Relaxed structures from a DFT study of atomic Cl adsorbed on Ni-terminated δ-Ni2Si(100) (axes b < a < c) precovered with 5.7 I per nm²

They can include metastable forms and reference structures, such as a clean host or a free molecule. Learned potentials proposed many of the starting structures, and made any amorphous part.

A slab (ClI6Ni48Si24), relaxed in rev-vdW-DF2 with the first 32 atoms held:
79
Lattice="10.2355 0 0 -0.551 10.2207 0 0 0 22.5" pbc="T T F"
Ni 0.311 1.679 6
Ni 7.85 4.234 6
Ni 5.154 6.789 6
Ni 2.457 9.344 6
Ni 4.737 0.949 6.646
Ni 2.041 3.504 6.646
Ni 9.58 6.059 6.646
Ni 6.883 8.614 6.646
Si 9.008 0.055 6.872
Si 6.311 2.61 6.872
Si 3.615 5.165 6.872
Si 0.918 7.72 6.872
Si 2.542 1.332 7.232
Si -0.155 3.887 7.232
Si 7.384 6.443 7.232
Si 4.687 8.998 7.232
Ni 8.507 2.226 7.459
Ni 5.81 4.782 7.459
Ni 3.114 7.337 7.459
Ni 0.417 9.892 7.459
Ni 6.777 0.401 8.104
Ni 4.081 2.956 8.104
Ni 1.384 5.511 8.104
Ni 8.923 8.067 8.104
Ni 0.762 2.154 8.508
Ni 8.3 4.709 8.508
Ni 5.604 7.264 8.508
Ni 2.907 9.819 8.508
Ni 9.268 0.329 9.154
Ni 6.571 2.884 9.154
Ni 3.874 5.439 9.154
Ni 1.178 7.994 9.154
Si 4.991 1.214 9.347
Si 2.3 3.769 9.325
Si 9.83 6.332 9.325
Si 7.134 8.882 9.347
Si 8.744 2.477 9.763
Si 6.042 5.033 9.771
Si 3.343 7.579 9.771
Si 0.655 10.137 9.771
Ni 2.787 1.589 9.924
Ni 0.092 4.148 9.898
Ni 7.627 6.701 9.924
Ni 4.923 9.246 9.93
Ni 7.182 0.829 10.57
Ni 4.526 3.393 10.596
Ni 1.799 5.949 10.597
Ni 9.335 8.535 10.596
Ni 0.392 1.731 11.013
Ni 7.898 4.317 11.013
Ni 5.218 6.862 10.997
Ni 2.527 9.413 10.997
Ni 4.734 0.931 11.618
Ni 2.044 3.49 11.578
Ni 9.565 6.061 11.578
Ni 6.865 8.61 11.618
Si 8.988 0.043 11.997
Si 6.3 2.59 11.997
Si 3.59 5.127 11.968
Si 0.881 7.694 11.967
Ni 8.508 2.227 12.171
Si -0.177 3.864 12.186
Ni 3.068 7.289 12.241
Si 2.541 1.307 12.263
Ni 5.781 4.762 12.285
Si 7.359 6.44 12.263
Si 4.686 8.996 12.282
Ni 0.399 9.861 12.285
Ni 6.797 0.421 13.032
Ni 4.048 2.927 13.048
Ni 1.308 5.432 13.047
Ni 8.896 8.033 13.048
Cl 3.869 8.135 14.196
I 1.538 0.36 14.652
I 6.467 5.388 14.652
I 5.365 1.589 14.819
I 2.611 4.13 14.816
I -0.061 6.662 14.816
I 7.488 9.275 14.819

A slab (ClI6Ni48Si24), relaxed in rev-vdW-DF2 with the first 32 atoms held:
79
Lattice="10.2355 0 0 -0.551 10.2207 0 0 0 22.5" pbc="T T F"
Ni 0.311 1.679 6
Ni 7.85 4.234 6
Ni 5.154 6.789 6
Ni 2.457 9.344 6
Ni 4.737 0.949 6.646
Ni 2.041 3.504 6.646
Ni 9.58 6.059 6.646
Ni 6.883 8.614 6.646
Si 9.008 0.055 6.872
Si 6.311 2.61 6.872
Si 3.615 5.165 6.872
Si 0.918 7.72 6.872
Si 2.542 1.332 7.232
Si -0.155 3.887 7.232
Si 7.384 6.443 7.232
Si 4.687 8.998 7.232
Ni 8.507 2.226 7.459
Ni 5.81 4.782 7.459
Ni 3.114 7.337 7.459
Ni 0.417 9.892 7.459
Ni 6.777 0.401 8.104
Ni 4.081 2.956 8.104
Ni 1.384 5.511 8.104
Ni 8.923 8.067 8.104
Ni 0.762 2.154 8.508
Ni 8.3 4.709 8.508
Ni 5.604 7.264 8.508
Ni 2.907 9.819 8.508
Ni 9.268 0.329 9.154
Ni 6.571 2.884 9.154
Ni 3.874 5.439 9.154
Ni 1.178 7.994 9.154
Si 4.987 1.223 9.331
Si 9.832 6.325 9.34
Si 7.143 8.879 9.325
Si 2.293 3.77 9.351
Si 8.737 2.468 9.775
Si 6.048 5.027 9.771
Si 3.351 7.588 9.763
Si 0.65 10.143 9.768
Ni 2.785 1.591 9.93
Ni 0.079 4.136 9.925
Ni 7.627 6.695 9.922
Ni 4.937 9.259 9.897
Ni 7.196 0.847 10.604
Ni 4.498 3.426 10.6
Ni 1.788 5.933 10.568
Ni 9.355 8.499 10.584
Ni 0.375 1.759 10.994
Ni 7.912 4.293 11.001
Ni 5.231 6.84 11.01
Ni 2.516 9.434 11.015
Ni 4.729 0.958 11.589
Ni 2.024 3.497 11.626
Ni 9.573 6.038 11.607
Ni 6.887 8.592 11.579
Si 8.969 0.022 11.971
Si 6.29 2.59 11.977
Si 3.592 5.153 11.995
Si 0.902 7.688 11.979
Ni 3.109 7.337 12.171
Si 4.664 8.972 12.182
Ni 0.371 9.857 12.223
Si 2.524 1.332 12.277
Ni 8.479 2.192 12.287
Si -0.164 3.884 12.275
Ni 5.792 4.758 12.29
Si 7.389 6.416 12.265
Ni 6.7 0.314 13.05
Ni 1.402 5.531 13.034
Ni 8.901 8.039 13.042
Ni 4.065 2.924 13.053
Cl 1.741 0.435 14.199
I 9.152 2.863 14.637
I 6.317 5.524 14.654
I 5.218 1.437 14.811
I 2.646 4.152 14.818
I 0.127 6.882 14.832
I 7.473 9.228 14.816

A slab (ClI6Ni48Si24), relaxed in rev-vdW-DF2 with the first 32 atoms held:
79
Lattice="10.2355 0 0 -0.551 10.2207 0 0 0 22.5" pbc="T T F"
Ni 0.311 1.679 6
Ni 7.85 4.234 6
Ni 5.154 6.789 6
Ni 2.457 9.344 6
Ni 4.737 0.949 6.646
Ni 2.041 3.504 6.646
Ni 9.58 6.059 6.646
Ni 6.883 8.614 6.646
Si 9.008 0.055 6.872
Si 6.311 2.61 6.872
Si 3.615 5.165 6.872
Si 0.918 7.72 6.872
Si 2.542 1.332 7.232
Si -0.155 3.887 7.232
Si 7.384 6.443 7.232
Si 4.687 8.998 7.232
Ni 8.507 2.226 7.459
Ni 5.81 4.782 7.459
Ni 3.114 7.337 7.459
Ni 0.417 9.892 7.459
Ni 6.777 0.401 8.104
Ni 4.081 2.956 8.104
Ni 1.384 5.511 8.104
Ni 8.923 8.067 8.104
Ni 0.762 2.154 8.508
Ni 8.3 4.709 8.508
Ni 5.604 7.264 8.508
Ni 2.907 9.819 8.508
Ni 9.268 0.329 9.154
Ni 6.571 2.884 9.154
Ni 3.874 5.439 9.154
Ni 1.178 7.994 9.154
Si 4.994 1.211 9.283
Si 2.291 3.781 9.337
Si 9.832 6.327 9.357
Si 7.139 8.878 9.355
Si 8.745 2.478 9.769
Si 6.04 5.03 9.773
Si 3.349 7.579 9.772
Si 0.65 10.139 9.764
Ni 2.788 1.594 9.887
Ni 0.09 4.147 9.933
Ni 7.619 6.691 9.937
Ni 4.932 9.252 9.911
Ni 7.235 0.829 10.589
Ni 4.49 3.417 10.598
Ni 1.803 5.977 10.608
Ni 9.322 8.491 10.576
Ni 0.369 1.76 11.011
Ni 7.91 4.301 11
Ni 5.209 6.853 11.007
Ni 2.533 9.396 11.006
Ni 4.749 0.944 11.515
Ni 2.049 3.493 11.595
Ni 9.564 6.045 11.627
Ni 6.859 8.605 11.629
Si 6.304 2.595 11.904
Si 8.983 0.022 12.023
Si 3.583 5.137 12.014
Si 0.884 7.698 12.014
Si 2.534 1.291 12.175
Si 4.664 8.994 12.246
Ni 0.41 9.886 12.173
Ni 8.485 2.199 12.276
Si -0.165 3.874 12.269
Ni 5.774 4.748 12.284
Si 7.371 6.436 12.279
Ni 3.082 7.314 12.296
Ni 6.694 0.416 13.047
Ni 8.921 8.081 13.044
Ni 4.053 2.81 13.053
Ni 1.373 5.454 13.067
Cl 5.338 1.578 14.51
I 9.186 2.747 14.644
I 6.381 5.414 14.636
I 3.572 8.23 14.628
I 2.615 3.986 14.809
I -0.043 6.712 14.824
I 7.447 9.271 14.808

A slab (ClI6Ni48Si24), relaxed in rev-vdW-DF2 with the first 32 atoms held:
79
Lattice="10.2355 0 0 -0.551 10.2207 0 0 0 22.5" pbc="T T F"
Ni 0.311 1.679 6
Ni 7.85 4.234 6
Ni 5.154 6.789 6
Ni 2.457 9.344 6
Ni 4.737 0.949 6.646
Ni 2.041 3.504 6.646
Ni 9.58 6.059 6.646
Ni 6.883 8.614 6.646
Si 9.008 0.055 6.872
Si 6.311 2.61 6.872
Si 3.615 5.165 6.872
Si 0.918 7.72 6.872
Si 2.542 1.332 7.232
Si -0.155 3.887 7.232
Si 7.384 6.443 7.232
Si 4.687 8.998 7.232
Ni 8.507 2.226 7.459
Ni 5.81 4.782 7.459
Ni 3.114 7.337 7.459
Ni 0.417 9.892 7.459
Ni 6.777 0.401 8.104
Ni 4.081 2.956 8.104
Ni 1.384 5.511 8.104
Ni 8.923 8.067 8.104
Ni 0.762 2.154 8.508
Ni 8.3 4.709 8.508
Ni 5.604 7.264 8.508
Ni 2.907 9.819 8.508
Ni 9.268 0.329 9.154
Ni 6.571 2.884 9.154
Ni 3.874 5.439 9.154
Ni 1.178 7.994 9.154
Si 4.992 1.215 9.335
Si 9.832 6.326 9.332
Si 2.297 3.773 9.359
Si 7.134 8.882 9.358
Si 8.745 2.472 9.784
Si 6.044 5.028 9.774
Si 3.346 7.583 9.77
Si 0.649 10.142 9.782
Ni 2.783 1.594 9.921
Ni 0.092 4.139 9.919
Ni 7.628 6.695 9.933
Ni 4.925 9.255 9.938
Ni 7.228 0.838 10.573
Ni 4.499 3.414 10.607
Ni 1.813 5.94 10.594
Ni 9.327 8.54 10.569
Ni 0.374 1.739 11.002
Ni 7.893 4.279 11.002
Ni 5.21 6.847 10.981
Ni 2.511 9.408 10.992
Ni 4.699 0.929 11.579
Ni 2.029 3.483 11.637
Ni 9.553 6.005 11.572
Ni 6.851 8.587 11.629
Si 6.286 2.582 11.977
Si 3.582 5.126 12.004
Si 0.87 7.681 11.954
Si 8.378 10.186 12.148
Ni 3.074 7.297 12.226
Si 2.526 1.303 12.267
Ni 8.488 2.178 12.287
Si -0.175 3.859 12.262
Ni 5.779 4.766 12.289
Si 7.356 6.463 12.295
Si 4.713 8.99 12.31
Ni 0.375 9.858 12.279
Ni 6.728 0.428 12.97
Ni 8.938 8.007 12.964
Ni 4.102 2.871 13.079
Ni 1.303 5.519 13.062
Cl 3.846 8.116 14.192
I 1.617 0.238 14.637
I 9.082 2.837 14.649
I 6.339 5.525 14.642
I 2.644 4.158 14.798
I 5.402 1.411 14.871
I -0.162 6.768 14.851

A slab (I6Ni48Si24), relaxed in rev-vdW-DF2 with the first 32 atoms held:
78
Lattice="10.2355 0 0 -0.551 10.2207 0 0 0 22.5" pbc="T T F"
Ni 0.311 1.679 6
Ni 7.85 4.234 6
Ni 5.154 6.789 6
Ni 2.457 9.344 6
Ni 4.737 0.949 6.646
Ni 2.041 3.504 6.646
Ni 9.58 6.059 6.646
Ni 6.883 8.614 6.646
Si 9.008 0.055 6.872
Si 6.311 2.61 6.872
Si 3.615 5.165 6.872
Si 0.918 7.72 6.872
Si 2.542 1.332 7.232
Si -0.155 3.887 7.232
Si 7.384 6.443 7.232
Si 4.687 8.998 7.232
Ni 8.507 2.226 7.459
Ni 5.81 4.782 7.459
Ni 3.114 7.337 7.459
Ni 0.417 9.892 7.459
Ni 6.777 0.401 8.104
Ni 4.081 2.956 8.104
Ni 1.384 5.511 8.104
Ni 8.923 8.067 8.104
Ni 0.762 2.154 8.508
Ni 8.3 4.709 8.508
Ni 5.604 7.264 8.508
Ni 2.907 9.819 8.508
Ni 9.268 0.329 9.154
Ni 6.571 2.884 9.154
Ni 3.874 5.439 9.154
Ni 1.178 7.994 9.154
Si 4.994 1.22 9.301
Si 2.289 3.779 9.325
Si 9.829 6.323 9.336
Si 7.144 8.877 9.325
Si 8.734 2.472 9.77
Si 6.043 5.022 9.77
Si 3.354 7.585 9.763
Si 0.652 10.146 9.764
Ni 2.788 1.598 9.893
Ni 0.076 4.136 9.927
Ni 7.62 6.686 9.927
Ni 4.939 9.258 9.893
Ni 7.224 0.838 10.609
Ni 4.493 3.426 10.609
Ni 1.782 5.955 10.57
Ni 9.344 8.488 10.569
Ni 0.344 1.758 11.026
Ni 7.903 4.289 11.007
Ni 5.231 6.825 11.026
Ni 2.524 9.414 11.044
Ni 4.749 0.962 11.536
Ni 2.011 3.519 11.577
Ni 9.567 6.045 11.604
Ni 6.899 8.585 11.577
Si 8.987 0.022 12.002
Si 6.287 2.584 11.967
Si 3.584 5.143 12.002
Si 0.901 7.703 11.98
Si 2.499 1.317 12.165
Ni 3.109 7.327 12.195
Si 4.675 8.954 12.165
Ni 0.407 9.887 12.195
Ni 8.466 2.193 12.315
Si -0.188 3.894 12.275
Ni 5.779 4.739 12.316
Si 7.392 6.409 12.274
Ni 6.677 0.301 13.049
Ni 3.987 2.852 13.049
Ni 1.389 5.52 13.035
Ni 8.932 8.071 13.034
I 9.171 2.798 14.674
I 6.343 5.479 14.674
I 4.997 1.224 14.76
I 2.602 4.102 14.812
I 0.206 6.969 14.837
I 7.452 9.209 14.812
